| Crystal | Symmetry | System | Functional | Remark | Energy of formation [eV] |
|---|---|---|---|---|---|
| Hf₃C₂Sb | P6₃/mmc | neutral V_{Hf} center (3-fold site), 48-atom host supercell, chemical potentials taken from the elemental phases | MACE-MPA-0 (machine-learned potential) | - | 3.69 |
| ordered Ga₀.₂₅Al₀.₇₅As₀.₆₂₅Sb₀.₃₇₅ | Cm | neutral V_{Sb} center (site 1 of 3), 48-atom host supercell, chemical potentials taken from the elemental phases | MACE-MPA-0 (machine-learned potential) | - | 2.29 |
| yttrium sulfide Y₅S₆ | C2/m | neutral V_{Y} center (site 3 of 3), in the sulfur-rich limit, using a cell of 33 atoms | HSE06 hybrid DFT | doubtful: it includes the strain energy of another functional's geometry | -3.10 |
| intermetallic Ag₆Cu | I4/mmm | neutral Nᵢ center, in the copper-rich limit, using a cell of 35 atoms | DFT-LDA | doubtful: it includes the strain energy of another functional's geometry | 1.24 |
| Ga₂AlPAs₂ | P3m1 | neutral V_{Ga} center (site 1 of 4), 48-atom host supercell, chemical potentials taken from the elemental phases | GGA-PBEsol | doubtful | 3.33 |
| intermetallic Ti₃Pd₂Al₂ | R3̄m | neutral V_{Ti} center (next to 6 Al, 6 Pd and 2 Ti), 28-atom host supercell, chemical potentials taken from the elemental phases | GGA-PBEsol | - | 1.20 |
| CaRhAl11 | P-1 | neutral Al interstitial, 26-atom cell, from the pure elements | r2SCAN-L | doubtful: it includes the strain energy of another functional's geometry | 2.33 |
| intermetallic Sr₂In | P31m | neutral V_{In} center (9-fold site), in the strontium-rich limit, using a cell of 27 atoms | MS-B86bl | doubtful: it includes the strain energy of another functional's geometry | 0.23 |
| intermetallic Mn₂FeAl | F4̄3m | neutral Al_{Mn} center (next to 4 Fe and 4 Mn), 32-atom host supercell, chemical potentials taken from the elemental phases | MACE-MPA-0 (machine-learned potential) | - | -0.41 |
| Nb₂CSe₂ | P3̄m1 | neutral V_{Nb} center, 35-atom host supercell, chemical potentials taken from the elemental phases | rVV10 | - | 4.92 |
| intermetallic Pd₅Sn₇ | I4mm | neutral Oᵢ center, in the tin-rich limit, using a cell of 36 atoms | HSE06 hybrid DFT | doubtful: it includes the strain energy of another functional's geometry | -1.09 |
| TaMo2Si6 | C222 | neutral Ta vacancy, 36-atom cell, from the pure elements | r2SCAN meta-GGA | - | 3.28 |
| intermetallic Li₄SrBi₂ | R3̄m | neutral V_{Bi} center, 49-atom host supercell, chemical potentials taken from the elemental phases | r2SCAN+rVV10 | doubtful | 3.66 |
| ordered In₀.₁₂₅Ga₀.₈₇₅Te₀.₁₂₅Se₀.₈₇₅ | P3m1 | neutral V_{Ga} center (site 2 of 7), 48-atom host supercell, chemical potentials taken from the elemental phases | rVV10 | - | 1.94 |
| HfSn3S4Se4 | P3m1 | neutral Hf-on-Sn antisite (site 1 of 3), 36-atom cell, from the pure elements | vdW-DF2 | doubtful: it includes the strain energy of another functional's geometry | -3.67 |
| lithium scandium manganese sulfide Li₂ScMnS₄ | P2/m | neutral Li_{Mn} center, 32-atom host supercell, chemical potentials taken from the elemental phases | HSE06 hybrid DFT | doubtful: it includes the strain energy of another functional's geometry | 0.56 |
| strontium palladium copper antimonide Sr₂PdCu₄Sb₃ | P4̄m2 | neutral Srᵢ center, 30-atom host supercell, chemical potentials taken from the elemental phases | HSE06 hybrid DFT | doubtful: it includes the strain energy of another functional's geometry | 3.04 |
| scandium ruthenium phosphide Sc₂Ru₁₂P₇ | P6̄ | neutral V_{Sc} center (15-fold site), 42-atom host supercell, chemical potentials taken from the elemental phases | r2SCAN meta-GGA | - | 4.87 |
| zirconium titanium carbide ZrTi₅C₆ | C2/m | neutral V_{C} center (site 1 of 2), 36-atom host supercell, chemical potentials taken from the elemental phases | DFT-LDA | doubtful: it includes the strain energy of another functional's geometry | 0.77 |
| intermetallic Co₄Cu₇Al | Cm | neutral V_{Co} center (next to 1 Al, 2 Co and 9 Cu), 36-atom host supercell, chemical potentials taken from the elemental phases | optPBE-vdW | doubtful: it includes the strain energy of another functional's geometry | 0.54 |
| intermetallic Zr₂PtGa₃ | P6₃/mmc | neutral V_{Pt} center, 36-atom host supercell, chemical potentials taken from the elemental phases | PET-OMat-S (machine-learned potential) | - | 2.89 |
| magnesium zinc aluminum germanide Mg₃ZnAl₃Ge₂ | P31m | neutral Mgᵢ center, 27-atom host supercell, chemical potentials taken from the elemental phases | HSE06 hybrid DFT | doubtful: it includes the strain energy of another functional's geometry | 3.23 |
| silver gallium bismuth sulfide Ag₃GaBi₃S₈ | R3̄m | neutral V_{Bi} center, 30-atom host supercell, chemical potentials taken from the elemental phases | DFT-LDA | doubtful: it includes the strain energy of another functional's geometry | 2.93 |
| intermetallic Hf₃Zr₃MnSn₂ | P31m | neutral Snᵢ center, 27-atom host supercell, chemical potentials taken from the elemental phases | PET-OMat-S (machine-learned potential) | - | 3.57 |
| intermetallic Fe₂Ir₉Ni | P4/mmm | neutral Ni_{Fe} center, 48-atom host supercell, chemical potentials taken from the elemental phases | r2SCAN meta-GGA | doubtful: the cells may be in different spin or electronic states, so their differences needn't come from the stated change | -4.69 |
| nickel selenide (NiSe) | P3̄m1 | neutral V_{Ni} center, in the nickel-rich limit, using a cell of 36 atoms | DFT-LDA | doubtful: it includes the strain energy of another functional's geometry | 0.98 |
| intermetallic Pd₂AuAgSn₄ | P3̄m1 | neutral Cᵢ center, 32-atom host supercell, chemical potentials taken from the elemental phases | BEEF-vdW | doubtful: it includes the strain energy of another functional's geometry | 3.85 |
| Hf₃Zr₂C₄N | R3̄m | neutral V_{Hf} center (site 1 of 2), 30-atom host supercell, chemical potentials taken from the elemental phases | HSE06 hybrid DFT | doubtful: it includes the strain energy of another functional's geometry | 9.89 |
| intermetallic WPt₉In₂ | P4/mmm | neutral V_{In} center, 24-atom host supercell, chemical potentials taken from the elemental phases | GGA-PBEsol | - | 2.63 |
| RaSrBr4 | R-3m | neutral Sr interstitial, 24-atom cell, from the pure elements | r2SCAN meta-GGA | - | 1.97 |
| Zn2SnSe4 | P-42m | neutral Zn interstitial, 28-atom cell, from the pure elements | LAK | doubtful: it includes the strain energy of another functional's geometry | 0.68 |
| scandium selenide Sc₃Se | P1 | neutral Cᵢ center, in the scandium-rich limit, using a cell of 32 atoms | PET-OMat-S (machine-learned potential) | - | -0.37 |